amorphous InGaZnO4 (cooled at 3 K/ps), O atom (bonded to 1 In, 1 Ga and 1 Zn; 3.74 Å from the defect) at interstitial H (charge -1; as a hydroxyl; nearest metals In at 2.5 Å, In at 2.5 Å, In at 2.7 Å, Zn at 2.8 Å and Zn at 2.8 Å) | r2SCAN (remark: not checked against measurements; a learned potential made the glass; it may ionize in a larger cell; metals trap two of the electrons, and in HSE06 such forms are almost never as stable as charge +1; includes a lasting rearrangement of the glass; without the cell's charged background, about 0.2 eV higher per unit of positive charge; with the core hole its sign may differ) | initial-state oxygen 1s core-electron binding energy minus its mean value in the film without defects: -0.11 eV | change in the atom's initial-state O 1s binding energy on introducing the defect: 0.11 eV